Computed values

Cu₃AgBr₄ [#215] was studied in PET-MAD-S 1.6+D3(BJ) (machine-learned potential), where its formation energy per atom equals -0.44 eV atom⁻¹. Within rev-vdW-DF2, a 2D slab of ScSb₃Se₂Te₄ [#6] (1 layer) is found to have a formation energy per atom of -0.44 eV atom⁻¹.